compound & space group & measured & functional & remark & electron band mass [m_0] \\
\hline
PbCd2O4 & C2/m, No. 12 & PbCd2O4 (amorphous): electron mass = 0.3 m_e & DFT-PBEsol & - & 0.83 \\
CaLi2Na2P2 & R-3m, No. 166 & - & r²SCAN+D3(BJ)-ATM & - & 0.46 \\
YSc2Al2N5 & Cm & - & DFT (LDA) & - & 0.30 \\
Rb2PI5 & I4mm, No. 107 & - & DFT-PBEsol & - & 0.49 \\
PbZrO4 & Cmmm, No. 65 & - & DFT-r2SCAN & - & 0.28 \\
HfFr2F6 & P-3m1, No. 164 & - & DFT-r2SCAN & - & 0.44 \\
SnInBr3 & C2/m, No. 12 & - & DFT-r2SCAN & - & 0.40 \\
InLi2RbBr4Cl2 & P-1, No. 2 & - & r²SCAN+D3(BJ)-ATM & - & 0.79 \\
FrRbKNaOBr2 & Imm2 & - & rMS-RPBEl & - & 0.39 \\
AuK2Rb2ICl2 & P2/m, No. 10 & - & DFT-r2SCAN & - & 0.62 \\
Ga2AlBSb3As & Pm, No. 6 & - & DFT-HSE06 & - & 0.19 \\
Cd2Rb2SSe2 & C2/m, No. 12 & - & optB86b-vdW & - & 0.20 \\
CaRaBaSO6 & F-43m, No. 216 & - & DFT-PBEsol & - & 0.48 \\
MgCaBaTe3 & Cmcm, No. 63 & - & GLLB-SC & - & 0.43 \\
Ga5ScN6 & Cm, No. 8 & - & DFT-PBEsol & - & 0.21 \\
ScYNiSiO6 & R3, No. 146 & - & DFT-r2SCAN & - & 5.86 \\
KLi2Sb & Amm2 & - & LMBJ & - & 0.32 \\
AgYSe2 & P-42_1m, No. 113 & - & r²SCAN+D3(BJ)-ATM & - & 0.41 \\
Na2BiInSe4 & P2/m & - & DFT-HSE06 & - & 0.19 \\
TiHfY2N2O4 & C2, No. 5 & - & DFT-PBEsol & - & 0.79 \\
SnGeSi2O8 & P2/m & - & r²SCAN+rVV10 & - & 0.33 \\
La2OS2 & Ibam & - & DFT-r2SCAN & - & 0.46 \\
ZnLi2Br2Cl2 & Cmm2, No. 35 & - & SG4 & - & 0.40 \\
Sn2SSe3 & C2/m, No. 12 & - & r²SCAN+D3(BJ) & doubtful & 0.36 \\